{"formula": "Fe3Ir", "sg": "P6_3/mmc", "case": "(0001) plane strained biaxially by +3%, remaining dimensions unchanged", "xc": "vdW-DF-cx", "DOS within ~0.2 eV of E_F [states/eV per atom]": 1.337}
{"formula": "PdS2Se2W", "sg": "C2/m", "xc": "DFT (LDA)", "DOS within ~0.2 eV of E_F [states/eV per atom]": 0.537}